Relaxed structures from a DFT study of these cases:
- an O vacancy with added F near the interface of amorphous La2O3 on amorphous SiO2
- an O vacancy near the interface of amorphous La2O3 on amorphous SiO2

They can include metastable forms and reference structures, such as a clean host or a free molecule. Learned potentials proposed many of the starting structures, and made any amorphous part.

A periodic cell (FLa36O123Si35, net moment 1 μB), relaxed in r2SCAN:
195
Lattice="11 0 0 0 11 0 0 0 26.0342" pbc="T T T"
Si 1.365 3.91 0.04
O 4.519 5.749 0.016
La 4.897 10.556 0.006
O 5.686 8.07 0.303
O 0.909 8.208 0.286
La 1.39 0.832 0.497
O 7.454 10.884 0.594
O 10.006 0.453 0.829
La 8.745 3.02 0.801
O 2.711 3.383 0.843
O 0.123 3.347 0.92
La 10.4 6.406 0.859
O 3.008 10.259 1.072
La 2.881 7.265 1.3
O 6.286 3.441 1.573
O 8.894 4.984 2.274
La 7.225 8.997 2.356
O 5.428 10.512 2.434
O 1.096 6.128 2.486
O 9.523 8.281 2.603
La 6.555 5.437 2.784
O 8.634 2.06 2.938
O 4.175 5.926 2.917
O 1.282 0.717 2.985
La 2.677 4.155 3.23
La 10.036 0.011 3.3
La 6.388 1.574 3.29
O 2.672 8.383 3.421
La 3.284 10.634 3.405
O 6.488 7.581 4.097
La 0.221 7.472 4.188
O 7.887 10.411 4.161
O 3.712 2.365 4.333
La 9.531 3.937 4.322
O 6.9 4.079 4.526
O 0.933 4.021 4.818
La 4.08 7.258 4.901
O 10.331 1.643 5.043
O 10.386 9.404 5.334
La 1.571 1.753 5.506
O 9.581 6.128 5.532
O 6.331 1.462 5.63
O 3.658 5.108 5.603
La 8.176 8.472 5.759
O 2.822 10.66 5.867
La 5.3 3.468 6.135
O 1.806 7.436 6.089
La 8.499 0.976 6.309
La 1.589 5.217 6.842
F 5.321 8.051 6.918
La 1.25 9.527 7.08
O 7.506 10.248 7.439
O 8.778 3.062 7.517
O 1.703 2.804 7.602
La 5.049 10.469 7.743
O 10.628 0.267 7.947
La 8.78 5.61 7.87
O 8.872 7.873 7.978
O 6.196 4.864 8.12
O 5.096 1.835 8.312
O 10.954 5.202 8.566
O 2.962 9.663 8.607
O 2.94 5.341 8.892
La 10.667 2.57 8.976
La 4.878 6.723 9.136
La 9.224 9.839 9.188
La 7.068 2.911 9.255
La 3.252 2.864 9.356
O 5.511 9.072 9.656
O 8.878 1.374 10.058
O 8.492 4.594 10.146
La 1.179 5.928 10.46
O 0.249 8.744 10.575
O 1.153 3.577 10.652
O 2.556 1.143 10.82
La 2.614 9.729 10.846
O 3.218 7.255 11.109
O 6.089 6.55 11.186
O 4.149 3.774 11.513
O 8.486 9.834 11.465
O 6.521 2.392 11.575
La 6.351 8.866 11.719
La 8.014 5.338 12.161
La 8.54 1.157 12.258
Si 5.365 3.146 12.411
O 4.723 10.479 12.399
La 1.979 2.534 12.517
O 10.623 6.24 12.632
La 10.274 8.761 12.684
La 4.244 6.087 12.816
O 0.022 1.428 13.056
O 1.901 5.032 13.131
O 1.531 9.684 13.129
O 5.962 4.406 13.22
O 8.842 3.359 13.276
O 4.579 2.033 13.354
O 8.157 7.61 13.366
Si 4.699 0.426 13.681
Si 0.55 5.611 13.81
O 5.657 7.691 13.94
O 9.502 10.678 14.068
O 3.33 0.189 14.522
Si 10.605 0.768 14.492
O 6.09 0.257 14.551
Si 7.12 7.734 14.618
Si 2.047 10.184 14.56
O 10.753 4.495 14.693
Si 9.464 3.484 14.75
O 0.957 6.83 14.87
O 0.873 0.08 15.274
O 9.963 2.041 15.328
O 3.509 6.317 15.411
O 2.52 8.874 15.41
O 7.356 9.121 15.441
O 8.293 4.076 15.724
O 7.438 6.559 15.697
Si 2.22 7.333 15.746
Si 6.691 10.512 15.88
O 5.652 4.74 16.181
Si 7.247 5.121 16.382
O 7.778 0.439 16.647
Si 4.239 5.392 16.595
O 5.447 10.255 16.887
O 3.123 4.278 16.96
O 2.071 7.269 17.361
O 0.964 2.883 17.718
O 4.487 6.401 17.836
Si 8.261 1.157 18.01
O 7.588 5.166 17.978
O 9.872 1.334 18.101
O 7.546 2.598 18.194
Si 2.373 3.521 18.181
Si 3.33 7.405 18.396
Si 5.167 9.871 18.426
O 3.89 8.898 18.483
O 3.391 2.362 18.647
Si 10.742 2.546 18.736
O 9.756 3.831 18.894
Si 8.134 3.944 18.894
O 6.493 9.144 19.058
O 4.811 0.21 19.262
O 7.834 0.329 19.317
O 1.957 4.536 19.384
Si 3.747 1.288 19.799
O 2.893 6.919 19.845
Si 7.58 9.908 20.001
O 0.359 2.171 20.193
O 9.023 9.197 20.234
O 2.406 0.515 20.271
O 7.631 4.073 20.422
Si 2.51 5.518 20.543
O 4.389 2.137 21.024
Si 1.076 1.006 21.073
O 3.83 4.788 21.11
O 0.336 8.223 21.169
O 0.005 10.812 21.159
Si 10.24 9.405 21.312
O 6.824 10.149 21.402
O 1.477 5.941 21.728
Si 4.39 3.502 21.894
Si 7.455 3.816 22.003
Si 1.339 7.5 22.225
O 2.871 8.091 22.229
O 5.877 3.837 22.379
O 1.599 1.558 22.5
O 8.034 2.365 22.475
O 8.141 5.008 22.832
O 9.544 9.388 22.759
Si 6.311 10.097 22.9
O 4.756 9.694 23.096
O 3.5 3.29 23.229
Si 3.871 8.369 23.455
O 6.404 0.557 23.596
O 0.794 7.809 23.712
Si 2.427 2.155 23.768
O 4.897 7.194 23.846
O 7.171 9.029 23.754
Si 7.597 1.656 23.883
Si 8.753 8.704 23.965
O 8.994 7.128 24.058
Si 8.299 5.672 24.299
O 8.848 0.851 24.548
O 1.339 2.94 24.698
O 0.93 10.376 24.74
O 3.308 1.242 24.761
O 3.002 8.68 24.798
O 7.051 2.721 24.931
Si 1.305 8.856 24.907
O 6.865 5.954 25.024
O 9.213 4.889 25.329
Si 5.504 6.799 25.333
O 9.186 9.324 25.393
La 4.896 3.394 25.789
O 1.368 5.478 25.825
Si 8.88 10.863 25.88

A periodic cell (FLa36O123Si35, charge +2, net moment 1 μB), relaxed in r2SCAN:
195
Lattice="11 0 0 0 11 0 0 0 26.0342" pbc="T T T"
Si 1.469 3.785 0.041
O 4.628 5.769 0.088
O 5.702 8.123 0.25
O 0.926 8.094 0.295
La 1.353 0.728 0.472
O 7.418 10.838 0.494
La 10.529 6.142 0.746
O 9.959 0.427 0.837
La 8.729 2.923 0.784
O 2.791 3.213 0.856
O 0.155 3.39 0.911
O 3.059 10.306 1.075
La 2.943 7.231 1.308
O 6.138 3.294 1.535
O 8.878 4.938 2.195
La 7.213 9.085 2.361
O 5.426 10.701 2.376
O 1.154 6.085 2.454
La 6.522 5.372 2.685
O 8.617 2.054 2.928
O 4.18 5.885 2.934
O 9.454 8.463 2.865
O 1.254 0.644 2.957
La 10.018 0.034 3.325
La 2.703 4.093 3.261
O 2.74 8.385 3.412
La 3.274 10.697 3.441
La 6.399 1.6 3.488
O 6.501 7.514 3.955
La 0.388 7.575 4.068
O 3.706 2.242 4.252
La 9.528 3.952 4.32
O 7.845 10.442 4.275
O 6.881 4.024 4.471
O 0.931 4.013 4.816
La 4.133 7.229 4.918
O 10.295 1.709 5.057
O 10.559 9.464 5.364
O 9.611 6.197 5.48
La 8.366 8.251 5.51
La 1.506 1.781 5.62
O 3.636 5.089 5.623
O 6.293 1.375 5.833
O 1.834 7.472 6.024
O 2.815 10.728 5.976
La 5.346 3.563 6.232
La 8.591 0.886 6.406
La 1.488 5.284 6.829
F 5.418 8.25 6.825
La 1.26 9.497 7.099
O 8.761 3.06 7.469
O 1.6 2.925 7.636
La 5.105 10.746 7.61
O 8.612 8.077 7.832
O 10.631 0.25 7.897
O 6.22 4.898 8.023
La 8.613 5.664 7.961
O 7.345 0.129 8.274
O 4.923 1.994 8.261
O 10.867 5.373 8.578
O 3.134 9.264 8.604
O 2.877 5.49 8.857
La 10.616 2.784 9.091
La 4.72 6.901 9.094
La 7.101 2.622 9.197
La 9.253 9.97 9.296
La 3.189 3.037 9.379
O 5.065 9.313 9.723
O 8.5 4.489 10.064
O 9.077 1.427 10.239
La 1.136 6.108 10.481
O 0.249 8.748 10.604
O 1.142 3.72 10.68
O 2.516 1.197 10.77
La 2.665 9.825 10.93
O 6.106 6.699 11.05
O 3.208 7.306 11.143
O 6.511 2.388 11.535
O 4.137 3.816 11.518
O 8.452 9.859 11.526
La 6.328 8.909 11.748
La 8.014 5.338 12.074
La 8.548 1.201 12.382
Si 5.376 3.172 12.373
O 4.706 10.517 12.44
La 1.972 2.602 12.529
O 10.638 6.276 12.637
La 4.23 6.106 12.819
La 10.274 8.787 12.756
O 0.069 1.477 13.114
O 6.004 4.454 13.132
O 1.566 9.747 13.15
O 1.926 5.082 13.151
O 4.596 2.083 13.35
O 8.878 3.435 13.262
O 8.153 7.588 13.336
Si 4.713 0.483 13.716
Si 0.567 5.653 13.823
O 5.667 7.734 13.872
O 9.556 10.704 14.101
Si 10.644 0.808 14.544
O 3.351 0.251 14.565
O 6.123 0.313 14.551
Si 7.12 7.741 14.592
Si 2.079 10.229 14.597
O 10.786 4.527 14.705
Si 9.48 3.54 14.754
O 0.967 6.889 14.863
O 0.902 0.113 15.325
O 9.939 2.08 15.332
O 3.519 6.338 15.403
O 2.553 8.906 15.42
O 7.374 9.15 15.365
O 8.296 4.127 15.701
O 7.389 6.592 15.702
Si 2.237 7.365 15.753
Si 6.705 10.519 15.87
O 5.645 4.738 16.151
Si 7.232 5.141 16.378
Si 4.23 5.379 16.581
O 7.792 0.404 16.679
O 5.441 10.225 16.837
O 3.108 4.26 16.916
O 2.082 7.278 17.363
O 0.963 2.858 17.725
O 4.481 6.363 17.839
Si 8.271 1.138 18.038
O 7.584 5.157 17.97
O 9.882 1.312 18.125
O 7.555 2.582 18.182
Si 2.381 3.5 18.152
Si 3.343 7.388 18.401
Si 5.189 9.852 18.387
O 3.921 8.873 18.484
O 3.414 2.352 18.618
Si 10.75 2.529 18.758
O 9.755 3.809 18.921
Si 8.132 3.931 18.883
O 6.539 9.136 18.981
O 4.841 0.196 19.222
O 7.845 0.327 19.362
O 1.981 4.52 19.356
Si 3.768 1.265 19.757
O 2.907 6.903 19.853
Si 7.601 9.868 19.971
O 2.429 0.487 20.229
O 0.383 2.15 20.215
O 9.049 9.167 20.211
O 7.596 4.055 20.405
Si 2.526 5.487 20.523
O 4.401 2.101 21.004
Si 1.108 0.958 21.053
O 3.837 4.753 21.112
O 0.363 8.181 21.163
O 0.032 10.77 21.152
Si 10.266 9.363 21.286
O 6.808 10.015 21.371
O 1.498 5.892 21.72
Si 4.394 3.459 21.874
Si 7.44 3.81 21.982
Si 1.358 7.446 22.21
O 2.887 8.054 22.243
O 5.87 3.8 22.406
O 1.661 1.447 22.505
O 8.043 2.377 22.482
O 9.576 9.319 22.743
O 8.105 5.03 22.798
Si 6.352 9.999 22.882
O 3.514 3.232 23.228
O 4.795 9.626 23.167
Si 3.888 8.302 23.464
O 6.47 0.469 23.554
O 0.822 7.716 23.716
O 7.212 8.925 23.736
Si 2.486 2.052 23.758
O 4.91 7.112 23.846
Si 7.605 1.618 23.854
Si 8.801 8.641 23.957
O 9.068 7.068 24.129
Si 8.326 5.625 24.277
O 8.882 0.865 24.541
O 1.39 2.792 24.727
O 3.409 1.177 24.767
O 3.03 8.599 24.828
O 0.955 10.274 24.757
O 6.992 2.625 24.935
Si 1.323 8.749 24.911
O 6.914 5.931 25.057
O 9.22 4.748 25.252
Si 5.568 6.815 25.324
O 9.219 9.306 25.371
La 4.915 3.501 25.671
O 1.559 5.349 25.791
Si 8.873 10.834 25.836
La 4.917 10.503 25.973

A periodic cell (FLa36O123Si35, charge +3), relaxed in r2SCAN:
195
Lattice="11 0 0 0 11 0 0 0 26.0342" pbc="T T T"
Si 1.485 3.785 0.035
O 4.671 5.791 0.169
O 0.924 8.099 0.298
O 5.733 8.15 0.256
La 1.362 0.724 0.456
O 7.424 10.871 0.497
La 10.546 6.137 0.714
O 9.969 0.433 0.836
La 8.74 2.929 0.763
O 2.808 3.208 0.847
O 0.173 3.416 0.922
O 3.067 10.293 1.083
La 2.938 7.28 1.326
O 6.133 3.294 1.52
O 8.875 4.957 2.181
La 7.234 9.108 2.327
O 5.431 10.718 2.381
O 1.15 6.12 2.457
La 6.5 5.388 2.633
O 8.629 2.067 2.92
O 9.466 8.498 2.909
O 1.279 0.68 2.963
O 4.159 5.904 2.982
La 2.669 4.127 3.21
La 10.041 0.048 3.321
La 6.421 1.626 3.446
O 2.728 8.416 3.441
La 3.278 10.705 3.427
O 6.506 7.524 3.89
La 0.343 7.555 4.098
O 3.675 2.335 4.318
La 9.515 3.988 4.298
O 7.867 10.463 4.29
O 6.89 4.033 4.441
O 0.945 4.085 4.825
La 4.154 7.285 4.92
O 10.314 1.754 5.043
O 10.61 9.517 5.381
O 9.558 6.228 5.497
La 8.274 8.289 5.506
La 1.535 1.834 5.593
O 3.69 5.195 5.745
O 6.264 1.359 5.807
O 2.836 10.755 6.036
O 1.817 7.519 6.082
La 5.363 3.624 6.202
La 8.632 0.92 6.386
F 5.663 8.485 6.573
La 1.526 5.301 6.855
La 1.198 9.539 7.057
La 5.159 10.878 7.382
O 8.74 3.083 7.46
O 1.584 2.927 7.645
O 8.621 8.106 7.844
O 10.606 0.268 7.892
O 6.211 5.021 8.026
La 8.657 5.707 7.952
O 7.348 0.165 8.247
O 4.945 2.078 8.203
O 10.893 5.386 8.604
O 3.543 9.083 8.686
O 2.904 5.422 8.915
La 10.602 2.799 9.096
La 4.772 6.737 9.084
La 7.113 2.629 9.198
La 9.227 9.992 9.291
La 3.168 2.965 9.386
O 4.741 9.361 9.53
O 8.508 4.485 10.061
O 9.064 1.421 10.246
La 1.162 6.058 10.525
O 0.293 8.782 10.606
O 1.131 3.683 10.697
O 2.491 1.137 10.781
O 6.133 6.701 11.04
La 2.594 9.787 10.983
O 3.223 7.288 11.187
O 6.508 2.379 11.522
O 4.125 3.797 11.511
O 8.409 9.834 11.519
La 6.328 8.851 11.793
La 8.029 5.313 12.081
La 8.532 1.188 12.392
Si 5.369 3.156 12.362
O 4.718 10.489 12.407
La 1.963 2.574 12.549
O 10.618 6.266 12.653
La 10.253 8.774 12.759
La 4.209 6.075 12.866
O 0.065 1.446 13.111
O 5.996 4.441 13.118
O 1.903 5.067 13.146
O 1.55 9.71 13.163
O 4.597 2.055 13.331
O 8.876 3.413 13.261
O 8.119 7.604 13.321
Si 4.717 0.453 13.693
Si 0.55 5.639 13.839
O 5.657 7.731 13.88
O 9.556 10.674 14.096
O 3.346 0.221 14.528
O 6.122 0.273 14.531
Si 10.639 0.783 14.545
Si 7.112 7.73 14.608
Si 2.074 10.204 14.608
O 10.773 4.506 14.711
Si 9.47 3.515 14.761
O 0.958 6.873 14.874
O 0.901 0.095 15.326
O 9.929 2.052 15.325
O 3.507 6.321 15.411
O 2.551 8.885 15.427
O 7.368 9.129 15.388
O 8.279 4.094 15.7
O 7.398 6.557 15.678
Si 2.227 7.347 15.77
Si 6.695 10.506 15.878
O 5.635 4.729 16.147
Si 7.223 5.116 16.378
Si 4.22 5.362 16.595
O 7.778 0.403 16.674
O 5.426 10.22 16.836
O 3.099 4.244 16.921
O 2.074 7.263 17.375
O 0.952 2.85 17.727
O 4.473 6.35 17.847
Si 8.261 1.129 18.04
O 7.578 5.145 17.966
O 9.871 1.307 18.118
O 7.542 2.572 18.189
Si 2.37 3.488 18.161
Si 3.337 7.378 18.413
Si 5.182 9.843 18.39
O 3.915 8.863 18.484
O 3.405 2.345 18.629
Si 10.739 2.519 18.76
O 9.743 3.798 18.927
Si 8.122 3.922 18.888
O 6.534 9.126 18.975
O 4.836 0.187 19.224
O 7.841 0.311 19.36
O 1.971 4.514 19.359
Si 3.764 1.255 19.764
O 2.902 6.895 19.865
Si 7.597 9.853 19.97
O 2.426 0.477 20.237
O 0.375 2.138 20.214
O 9.043 9.153 20.221
O 7.578 4.058 20.406
Si 2.519 5.476 20.529
O 4.402 2.088 21.012
Si 1.101 0.949 21.052
O 3.832 4.741 21.111
O 0.365 8.173 21.172
O 0.027 10.76 21.154
Si 10.264 9.352 21.29
O 6.797 9.999 21.368
O 1.495 5.88 21.73
Si 4.391 3.45 21.875
Si 7.431 3.814 21.983
Si 1.359 7.434 22.215
O 2.893 8.037 22.258
O 5.862 3.797 22.42
O 1.651 1.443 22.506
O 8.039 2.381 22.481
O 8.092 5.039 22.798
O 9.582 9.311 22.753
Si 6.356 9.983 22.882
O 3.511 3.225 23.233
O 4.802 9.61 23.19
Si 3.89 8.287 23.48
O 6.482 0.453 23.558
O 0.823 7.706 23.724
O 7.214 8.905 23.734
Si 7.607 1.616 23.848
Si 2.481 2.045 23.752
O 4.901 7.093 23.884
Si 8.803 8.636 23.964
O 9.076 7.065 24.158
Si 8.327 5.622 24.277
O 8.893 0.88 24.541
O 1.389 2.786 24.731
O 3.4 1.165 24.765
O 3.029 8.6 24.841
O 0.951 10.271 24.757
O 6.987 2.618 24.933
Si 1.322 8.746 24.909
O 6.92 5.924 25.075
O 9.227 4.734 25.238
Si 5.585 6.826 25.354
O 9.207 9.313 25.38
La 4.924 3.529 25.635
O 1.592 5.35 25.792
Si 8.88 10.848 25.832
La 4.922 10.521 25.955

A periodic cell (FLa36O123Si35, charge +1), relaxed in r2SCAN:
195
Lattice="11 0 0 0 11 0 0 0 26.0342" pbc="T T T"
Si 1.389 3.861 0.047
O 5.658 8.107 0.217
O 0.899 8.17 0.289
La 1.295 0.805 0.443
O 7.376 10.836 0.482
O 9.921 0.414 0.835
La 8.729 2.958 0.799
O 2.748 3.333 0.842
O 0.129 3.277 0.888
La 10.355 6.36 0.877
O 2.997 10.38 1.028
La 2.848 7.133 1.267
O 6.099 3.288 1.54
O 8.835 4.915 2.233
La 7.184 9.036 2.315
O 5.378 10.657 2.334
O 1.049 6.081 2.473
La 6.495 5.355 2.725
O 9.426 8.208 2.651
O 1.216 0.705 2.905
O 8.601 2.046 2.931
O 4.13 5.85 2.886
La 10.003 0.044 3.311
La 2.685 4.051 3.281
O 2.673 8.341 3.365
La 3.206 10.668 3.392
La 6.375 1.554 3.457
O 6.436 7.506 3.959
La 0.382 7.545 4.128
O 7.818 10.384 4.15
O 3.727 2.225 4.255
La 9.501 3.931 4.354
O 6.869 4.041 4.489
O 0.916 4.021 4.844
La 4.085 7.219 4.883
O 10.288 1.681 5.039
O 10.396 9.411 5.266
O 9.543 6.172 5.512
La 8.312 8.219 5.499
La 1.49 1.764 5.631
O 3.658 5.058 5.59
O 6.385 1.433 5.768
O 2.6 10.663 5.76
O 1.839 7.442 6.06
La 5.351 3.507 6.235
La 8.585 0.859 6.4
La 1.566 5.244 6.873
F 5.235 8.19 6.877
La 1.214 9.522 7.132
O 8.802 3.048 7.449
O 1.603 2.877 7.67
O 8.545 8.049 7.816
O 10.561 0.208 7.859
La 8.675 5.641 7.947
La 5.07 10.573 7.87
O 6.279 4.873 8.054
O 7.372 0.156 8.319
O 4.965 1.962 8.286
O 10.922 5.372 8.59
O 2.89 9.991 8.627
O 2.954 5.412 8.869
La 10.615 2.804 9.129
La 4.911 6.725 9.139
La 7.129 2.59 9.191
La 9.211 9.953 9.291
La 3.196 2.924 9.42
O 5.336 9.07 9.715
O 8.585 4.438 10.065
O 9.115 1.397 10.261
La 1.21 6.082 10.5
O 0.288 8.649 10.606
O 1.164 3.689 10.717
O 2.596 1.206 10.93
La 2.715 9.802 10.886
O 6.189 6.559 11.122
O 3.278 7.27 11.126
O 6.556 2.386 11.538
O 4.186 3.816 11.524
O 8.514 9.839 11.542
La 6.38 8.86 11.725
La 8.07 5.291 12.082
La 8.575 1.164 12.393
Si 5.417 3.162 12.382
O 4.789 10.51 12.401
La 2.004 2.599 12.597
O 10.672 6.24 12.646
La 10.319 8.755 12.742
La 4.292 6.083 12.828
O 0.076 1.466 13.127
O 1.576 9.726 13.146
O 6.046 4.42 13.175
O 1.973 5.085 13.177
O 8.899 3.395 13.298
O 4.639 2.068 13.353
O 8.204 7.555 13.361
Si 4.76 0.462 13.682
Si 0.601 5.635 13.836
O 5.703 7.702 13.904
O 9.592 10.676 14.132
O 3.396 0.216 14.526
O 6.161 0.297 14.54
Si 10.674 0.79 14.556
Si 7.162 7.724 14.601
Si 2.109 10.215 14.578
O 10.828 4.497 14.715
Si 9.516 3.514 14.778
O 0.983 6.874 14.88
O 0.956 0.118 15.324
O 9.981 2.06 15.366
O 3.546 6.336 15.414
O 2.58 8.897 15.415
O 7.403 9.135 15.384
O 8.342 4.119 15.734
O 7.437 6.587 15.726
Si 2.26 7.36 15.75
Si 6.735 10.511 15.862
O 5.678 4.742 16.174
Si 7.269 5.138 16.39
Si 4.262 5.389 16.592
O 7.815 0.409 16.672
O 5.468 10.239 16.837
O 3.137 4.271 16.932
O 2.1 7.281 17.362
O 0.98 2.871 17.724
O 4.503 6.378 17.85
Si 8.288 1.15 18.025
O 7.609 5.169 17.987
O 9.899 1.316 18.132
O 7.579 2.598 18.172
Si 2.393 3.521 18.161
Si 3.359 7.403 18.397
Si 5.198 9.87 18.382
O 3.929 8.892 18.473
O 3.417 2.37 18.636
Si 10.768 2.535 18.755
O 9.779 3.817 18.919
Si 8.157 3.939 18.887
O 6.538 9.154 18.997
O 4.845 0.214 19.216
O 7.842 0.354 19.351
O 1.98 4.546 19.356
Si 3.781 1.282 19.77
O 2.915 6.928 19.85
Si 7.595 9.905 19.977
O 0.4 2.159 20.211
O 9.041 9.205 20.214
O 2.448 0.502 20.256
O 7.629 4.058 20.411
Si 2.534 5.514 20.521
O 4.427 2.123 21.006
Si 1.12 0.978 21.067
O 3.855 4.778 21.084
O 0.324 8.185 21.161
O 0.05 10.783 21.163
Si 10.255 9.391 21.294
O 6.802 10.083 21.371
O 1.508 5.919 21.72
Si 4.412 3.493 21.862
Si 7.462 3.807 21.987
Si 1.335 7.473 22.209
O 2.85 8.114 22.214
O 5.887 3.836 22.389
O 1.657 1.499 22.509
O 8.035 2.358 22.47
O 9.551 9.364 22.742
O 8.156 4.994 22.821
Si 6.318 10.056 22.875
O 4.758 9.681 23.125
O 3.519 3.286 23.204
Si 3.856 8.355 23.432
O 6.422 0.518 23.563
O 0.804 7.751 23.711
O 7.176 8.978 23.724
Si 2.473 2.136 23.757
O 4.883 7.164 23.785
Si 7.59 1.636 23.86
Si 8.761 8.671 23.939
O 9.015 7.099 24.07
Si 8.309 5.647 24.286
O 8.854 0.851 24.531
O 1.38 2.911 24.691
O 0.927 10.323 24.714
O 3.386 1.265 24.776
O 3.009 8.643 24.804
O 7.01 2.673 24.926
Si 1.299 8.803 24.901
O 6.86 5.943 24.998
O 9.189 4.848 25.334
Si 5.512 6.82 25.267
O 9.181 9.302 25.369
La 4.889 3.489 25.685
Si 8.834 10.833 25.837
O 1.393 5.433 25.853
O 4.539 5.766 26.007
La 4.865 10.497 25.977

A periodic cell (FLa36O123Si35, net moment 1 μB), relaxed in r2SCAN:
195
Lattice="11 0 0 0 11 0 0 0 26.0342" pbc="T T T"
Si 1.381 3.865 0.039
O 5.648 8.099 0.199
O 0.905 8.171 0.304
La 1.285 0.819 0.448
O 7.366 10.829 0.457
O 9.911 0.409 0.826
La 8.727 2.957 0.818
O 2.741 3.333 0.83
O 0.126 3.262 0.87
La 10.33 6.371 0.922
O 2.985 10.404 1.024
La 2.844 7.076 1.267
O 6.101 3.269 1.529
O 8.831 4.892 2.245
La 7.174 9.02 2.289
O 5.369 10.638 2.32
O 1.051 6.057 2.471
O 9.393 8.128 2.6
La 6.497 5.336 2.721
O 1.214 0.725 2.893
O 8.592 2.038 2.928
O 4.127 5.798 2.872
La 9.999 0.055 3.311
La 2.698 3.986 3.302
O 2.701 8.311 3.352
La 3.196 10.665 3.397
La 6.362 1.53 3.477
O 6.414 7.481 3.918
La 0.426 7.531 4.138
O 7.816 10.358 4.112
O 3.778 2.154 4.187
La 9.478 3.919 4.412
O 6.876 4.036 4.491
O 0.923 3.969 4.85
La 4.096 7.181 4.876
O 10.259 1.665 5.046
O 10.443 9.413 5.176
La 8.349 8.187 5.419
O 9.609 6.165 5.481
O 3.667 5.004 5.579
La 1.444 1.723 5.67
O 2.564 10.646 5.746
O 6.392 1.408 5.774
O 1.865 7.414 6.055
La 5.398 3.513 6.269
La 8.587 0.802 6.439
F 5.214 8.193 6.845
La 1.559 5.215 6.867
La 1.21 9.493 7.16
O 8.784 3 7.433
O 1.585 2.862 7.676
O 8.617 8.171 7.669
O 10.578 0.17 7.819
La 5.086 10.56 7.879
O 6.293 4.923 8.043
La 8.674 5.75 8.069
O 4.954 1.977 8.273
O 7.357 0.168 8.363
O 10.916 5.365 8.569
O 2.905 9.985 8.613
O 2.927 5.388 8.857
La 10.587 2.82 9.133
La 4.87 6.722 9.149
La 7.138 2.567 9.196
La 9.227 9.899 9.328
La 3.185 2.917 9.425
O 5.366 9.029 9.678
O 8.598 4.357 10.048
O 9.134 1.397 10.256
La 1.169 6.068 10.504
O 0.343 8.857 10.559
O 1.155 3.708 10.73
O 2.583 1.213 10.934
La 2.656 9.801 10.887
O 3.199 7.264 11.108
O 6.055 6.51 11.162
O 6.553 2.395 11.541
O 4.179 3.81 11.525
O 8.494 9.94 11.588
La 6.424 8.832 11.686
La 8.082 5.356 12.017
La 8.586 1.205 12.393
Si 5.419 3.174 12.386
O 4.824 10.501 12.38
La 2.016 2.606 12.607
O 10.715 6.261 12.681
La 10.274 8.761 12.696
La 4.288 6.093 12.818
O 0.087 1.476 13.132
O 6.035 4.427 13.189
O 1.989 5.064 13.232
O 1.554 9.695 13.171
O 4.641 2.064 13.346
O 8.925 3.46 13.285
O 8.198 7.566 13.391
Si 4.768 0.454 13.656
Si 0.622 5.643 13.875
O 5.692 7.728 13.907
O 9.598 10.681 14.145
O 3.394 0.208 14.491
O 6.152 0.307 14.548
Si 10.674 0.799 14.556
Si 7.143 7.738 14.613
Si 2.101 10.217 14.58
Si 9.518 3.543 14.772
O 10.831 4.523 14.763
O 1.006 6.876 14.925
O 0.965 0.143 15.329
O 9.968 2.076 15.352
O 3.571 6.367 15.446
O 7.392 9.14 15.413
O 2.582 8.922 15.454
O 8.337 4.127 15.742
O 7.406 6.601 15.746
Si 2.278 7.381 15.777
Si 6.722 10.521 15.863
O 5.676 4.733 16.203
Si 7.267 5.145 16.394
Si 4.269 5.402 16.61
O 7.798 0.417 16.685
O 5.451 10.252 16.84
O 3.133 4.293 16.946
O 2.115 7.296 17.39
O 0.985 2.879 17.731
O 4.514 6.377 17.883
Si 8.287 1.16 18.026
O 7.616 5.18 17.994
O 9.899 1.326 18.124
O 7.578 2.607 18.179
Si 2.393 3.534 18.168
Si 3.372 7.408 18.421
Si 5.204 9.882 18.385
O 3.945 8.896 18.508
O 3.422 2.384 18.64
Si 10.768 2.54 18.754
O 9.781 3.822 18.927
Si 8.159 3.948 18.889
O 6.552 9.171 18.987
O 4.855 0.227 19.22
O 7.858 0.369 19.363
O 1.977 4.549 19.373
Si 3.788 1.293 19.769
O 2.917 6.934 19.872
Si 7.603 9.917 19.976
O 2.454 0.51 20.248
O 0.396 2.155 20.21
O 9.046 9.209 20.211
O 7.631 4.064 20.413
Si 2.536 5.518 20.535
O 4.433 2.13 21.007
Si 1.125 0.979 21.063
O 3.863 4.784 21.087
O 0.315 8.174 21.17
O 0.065 10.775 21.154
Si 10.257 9.391 21.294
O 6.802 10.084 21.367
O 1.511 5.918 21.737
Si 4.418 3.498 21.866
Si 7.468 3.804 21.988
Si 1.33 7.473 22.224
O 2.837 8.127 22.217
O 5.894 3.84 22.39
O 1.66 1.5 22.503
O 8.036 2.35 22.459
O 9.549 9.38 22.739
O 8.172 4.982 22.822
Si 6.315 10.058 22.872
O 4.755 9.683 23.114
O 3.517 3.292 23.199
Si 3.851 8.362 23.431
O 6.417 0.522 23.553
O 0.802 7.753 23.724
O 7.174 8.979 23.715
Si 2.472 2.14 23.754
O 4.875 7.165 23.767
Si 7.592 1.632 23.855
Si 8.761 8.672 23.931
O 9.018 7.1 24.033
Si 8.318 5.651 24.283
O 8.854 0.836 24.512
O 1.376 2.918 24.676
O 0.924 10.322 24.716
O 3.387 1.27 24.768
O 3.01 8.648 24.805
O 7.019 2.675 24.915
Si 1.298 8.805 24.918
O 6.864 5.957 24.975
Si 5.507 6.815 25.249
O 9.187 4.864 25.345
O 9.178 9.294 25.363
La 4.888 3.468 25.694
O 1.386 5.435 25.845
Si 8.828 10.828 25.826
O 4.542 5.748 25.978
La 4.851 10.491 25.986
